Calculated properties

| compound | system | functional | remark | reaction energy (negative = exothermic) [eV] |
|---|---|---|---|---|
| a Ga dangling bond (backed by three N) near the interface of Si3N4 on the polar faces of Al0.25Ga0.75N | 0.6 Å into the Al0.25Ga0.75N from interface 1, the metal face, (0001), of Al0.25Ga0.75N against Si3N4, total charge 0, reaction: among the atoms of Ga• + HF, a step that breaks Al-H and N-H and forms H-H | HISS | one path at one site in one model; a carrier stays in the bands, so the reacting atoms have another charge; not checked against measurements | 0.95 |